HSE06 run on cubic BAs, Ba substituting for B (Ba(B)) finished: distance from the Ba atom to its nearest neighbour, As (charge +1) = 2.57 Å, displacement of the Ba atom from the lattice site (charge +1) = 0.94 Å, distance from the Ba atom to its nearest neighbour, As (charge 0) = 2.62 Å, displacement of the Ba atom from the lattice site (charge 0) = 0.93 Å, distance from the Ba atom to its nearest neighbour, As (charge -1) = 2.68 Å, displacement of the Ba atom from the lattice site (charge -1) = 0.92 Å